Li3CuO3 [P42/mnm] / r²SCAN+U / shear modulus G: 37 GPa / E: 98 GPa